Simulation summary

At the GGA-PBE level, O substituting for N in rock-salt ZrN in Fm-3m (1 in 27) shows a density of electronic states g(E) within roughly 0.4 eV on either side of the Fermi level of 0.309 states/eV per atom.

According to GGA-PBEsol, PbSiGe2 in No. 115 has a density of electronic states g(E) within roughly 0.4 eV on either side of the Fermi level of 0.118 states/eV per atom.

According to r²SCAN+rVV10, SnSTe in No. 156 has a density of electronic states g(E) within roughly 0.4 eV on either side of the Fermi level of 0.319 states/eV per atom.

According to GGA-PBEsol, Ta replacing W (site 2 of 3) in W5Mo in No. 65 (20% Ta-doped) has a density of electronic states g(E) within roughly 0.4 eV on either side of the Fermi level of 0.450 states/eV per atom.

According to DFT-LDA, N replacing O in O1-cobalt dioxide in No. 164 (1 out of 18) has a density of electronic states g(E) within roughly 0.4 eV on either side of the Fermi level of 0.871 states/eV per atom, a DOS spin polarization near E_F of -29.29 %, a net magnetic moment of the simulation cell (spin only) of 5.397 μ_B and a largest atomic spin magnetic moment of 0.582 μ_B.

At the r2SCAN meta-GGA level, P replacing Si (site 4 of 7) in ordered Sn0.5Si3.5GeC3 in No. 6 (1 out of 14) shows a density of electronic states g(E) within roughly 0.4 eV on either side of the Fermi level of 0.119 states/eV per atom.

According to DFT-LDA, Cl replacing N in TiN (titanium nitride) in No. 139 ((001)-oriented, in-plane biaxial strain of -1%, 1 of 16 sites doped) has a density of electronic states g(E) within roughly 0.4 eV on either side of the Fermi level of 0.384 states/eV per atom.

According to r2SCAN meta-GGA, a neutral Ta antisite on the Hf site in HfTaNbC3 in No. 156 (24-atom host supercell) has a density of electronic states g(E) within roughly 0.4 eV on either side of the Fermi level of 0.296 states/eV per atom.

At the revPBE level, AlRu in R-3m shows a density of electronic states g(E) within roughly 0.4 eV on either side of the Fermi level of 0.757 states/eV per atom.

At the r2SCAN meta-GGA level, ordered Hf0.5Ti0.5Si in No. 11 (+3% biaxial strain in the (100) plane, indexed on the ordered cell) shows a density of electronic states g(E) within roughly 0.4 eV on either side of the Fermi level of 0.366 states/eV per atom.

According to DFT-LDA, VSnSe4 in No. 10 has a density of electronic states g(E) within roughly 0.4 eV on either side of the Fermi level of 0.604 states/eV per atom and a largest atomic spin magnetic moment of 0.000 μ_B.

According to DFT-LDA, O replacing N (next to 4 Ti and 2 Zr) in ordered Zr0.5Ti0.5N in No. 123 (12.5% O-doped) has a density of electronic states g(E) within roughly 0.4 eV on either side of the Fermi level of 0.372 states/eV per atom.